First-principles data

A Va_Se^{0} center in Mg2P2Se6 in R-3 (Se-rich chemical potentials) was studied in r²SCAN+rVV10, where its formation energy before geometry optimization equals 1.76 eV and its change in total magnetic moment equals 0.0 Bohr magnetons. A neutral C vacancy in Si(CN2)2 in Pn-3m (C-rich) was studied in r2SCAN, where its formation energy before geometry optimization equals 8.37 eV and its change in total magnetic moment equals 2 Bohr magnetons. A Va_Y^{0} center in Y3Ag3Ga8 in Immm (4i site at (0, 0, 0.3), Y-rich conditions) was studied in r2SCAN, where its formation energy before geometry optimization equals 2.66 eV and its change in total magnetic moment equals 0.0 Bohr magnetons. Within r2SCAN, a Va_Fe^{0} center in Mo2FeB2 in P4/mbm (Fe-rich chemical potentials) is found to have a formation energy before geometry optimization of 2.04 eV and a change in total magnetic moment of 2.7 Bohr magnetons.